DFT results

According to DFT-r2SCAN, Al4CuNi5 (P4/mmm) has an average volume per atom of 11.6 Å³/atom. At the r2SCAN+rVV10 level, SrCa2Po3 (Immm) shows an average volume per atom of 36.1 Å³/atom. According to DFT-r2SCAN, V6CS2 (C2/m) has an average volume per atom of 11.8 Å³/atom. At the DFT-r2SCAN level, ZnCuPdHf (F-43m) shows an average volume per atom of 15.3 Å³/atom. According to DFT-r2SCAN, Na2HBO2 (Cmcm) has an average volume per atom of 11.3 Å³/atom. According to r2SCAN+rVV10, ZnGeF4 (C2/c) has an average volume per atom of 13.6 Å³/atom. According to r2SCAN+rVV10, HgAs2 (C2/m) has an average volume per atom of 24.1 Å³/atom. According to DFT-r2SCAN, RhRuYB2 (I-4m2) has an average volume per atom of 14.2 Å³/atom. At the r2SCAN+rVV10 level, K2SnCl4 (Cmmm) shows an average volume per atom of 33.9 Å³/atom. According to DFT-r2SCAN, CuSc2La (P4/mmm) has an average volume per atom of 23.7 Å³/atom. According to r2SCAN+rVV10, K3NdY2Se6 (C2/m) has an average volume per atom of 29.2 Å³/atom. According to DFT-r2SCAN, SnPt6Mg (P4/mmm) has an average volume per atom of 15.7 Å³/atom.